formula	system	method	remark	Arrhenius E_a of the reaction from the adsorbed state at 250 °C [eV]	log10 of the surface reaction rate constant relative to the adsorbed state, k in s⁻¹, T = 250 °C	log10 of the back-reaction rate constant in s⁻¹ at 250 °C	decadic logarithm of the reaction probability per incident molecule at 250 °C
a-Si3N4 slab terminated by NH2 (4.3 nm⁻²) and NH (4.3 nm⁻²)	reaction N-H* + AlMe3 → N-AlMe2* + CH4 (AlMe3 = trimethylaluminium), 1.16 nm² cell, gas at 10 Pa	transition-state theory on ωB97M-V//r2SCAN+rVV10	r2SCAN+rVV10 missed its lab check on sticking probabilities; its edge-sharing tetrahedra may be unusually reactive; one patch of a glass that a learned potential made; the slab has a lower form	1.09	2.0	-0.1	-2.1